DFT results

r²SCAN-D4//ωB97X-D3(BJ) run on the gas-phase dissociative ionization e⁻ + C3F8 → n-C3F7⁺ + F + 2 e⁻, parent molecule: octafluoropropane finished: thermochemical onset at 0 K = 14.33 eV
B2GP-PLYP-D3(BJ)//ωB97X-D3(BJ) run on the gas-phase dissociative ionization e⁻ + TaOF3 → TaF3 + O⁺ + 2 e⁻ (remark: not checked against measurements) finished: thermochemical onset at 0 K = 21.73 eV
B2GP-PLYP-D3(BJ)//ωB97X-D3(BJ) run on the gas-phase dissociative ionization e⁻ + Si(NH2)(OMe)3 → Si(OMe)3⁺ + NH2 + 2 e⁻ (remark: not checked against measurements) finished: thermochemical onset at 0 K = 10.85 eV
r²SCAN-D4//ωB97X-D3(BJ) run on the gas-phase dissociative electron attachment e⁻ + AsH(OH) → As(OH) + H⁻ (remark: not checked against measurements) finished: thermochemical onset at 0 K = 2.13 eV
B2GP-PLYP-D3(BJ)//ωB97X-D3(BJ) run on Ir⁺ production in the gas phase through e⁻ + IrF → Ir⁺ + F + 2e⁻ (remark: not checked against measurements; includes a large, rough spin-orbit shift; a ground state's spin is unsure) finished: thermochemical onset at 0 K = 12.80 eV
PBE0-D3(BJ)//ωB97X-D3(BJ) run on gas-phase ion-pair formation e⁻ + GaMeI2 → GaMeI⁺ + I⁻ + e⁻ (remark: not checked against measurements) finished: thermochemical onset at 0 K = 6.84 eV
B2GP-PLYP-D3(BJ)//ωB97X-D3(BJ) run on dissociation of an isolated GeH3Br molecule into GeH2Br and H⁻ upon capture of a free electron (remark: not checked against measurements) finished: thermochemical onset at 0 K = 2.91 eV
PBE0-D3(BJ)//ωB97X-D3(BJ) run on gas-phase dissociative ionization e⁻ + SiH2(OEt)2 → SiH2(OEt)⁺ + OEt + 2 e⁻ (remark: not checked against measurements; a structure keeps a stray imaginary mode) finished: thermochemical onset at 0 K = 11.69 eV
CCSD(T)//ωB97X-D3(BJ) run on I atom elimination from SiFBrI upon gas-phase electron capture to leave the SiFBr⁻ anion (remark: not checked against measurements) finished: thermochemical onset at 0 K = 0.31 eV
r²SCAN-D4//ωB97X-D3(BJ) run on Cl atom elimination from CH2Cl2 upon gas-phase electron capture to leave the CH2Cl⁻ anion (remark: not checked against measurements) finished: thermochemical onset at 0 K = 2.73 eV
ωB97M-V//ωB97X-D3(BJ) run on the gas-phase dissociative electron attachment e⁻ + InH2Br → InHBr⁻ + H (remark: not checked against measurements) finished: thermochemical onset at 0 K = 0.69 eV
ωB97M-V//ωB97X-D3(BJ) run on dissociation of an isolated FeOBr2 molecule into FeOBr and Br⁻ upon capture of a free electron (remark: not checked against measurements; the double hybrid and the other functionals disagree) finished: thermochemical onset at 0 K = -1.70 eV